{"compound": "amorphous SiO2 with 4.1 OH per nm²", "system": "reaction O-H* + MoCl5 → O-MoCl4* + HCl at a full inhibitor layer of acetic acid (bound by AcOH + OH* → C2H3O2* + H2O; 3.4 per nm²), 1.45 nm² cell, gas at 10 Pa", "method": "transition-state theory on optB88-vdW//r2SCAN+rVV10", "remark": "not checked against measurements; one patch of a glass that a learned potential made; the slab has a lower form; with estimated vibrations", "log10 k_fwd (k_fwd in s⁻¹, adsorbed reactant) at 400 °C": -4.8}